| crystal | system | functional | remark | E<sub>des</sub> [eV] |
|---|---|---|---|---|
| otherwise unpassivated AlAs(110) surface | reaction In(CH3)2* → InCH3* + CH3(g) (desorption of a radical) at a surface As atom, 1.36 nm² cell | HSE06-D3(BJ)//r2SCAN+rVV10 | not checked against measurements | 2.39 |